When In replacing Si (InSi) in Si2ON2 (Cmc2_1) is calculated with DD-RSH-CAM, the shortest In–O separation, defect charge -1 is 1.95 Å, the indium displacement from the lattice site in the -1 charge state is 0.19 Å, the shortest In–N separation, defect charge -3 is 2.11 Å and the indium displacement from the lattice site in the -3 charge state is 0.68 Å.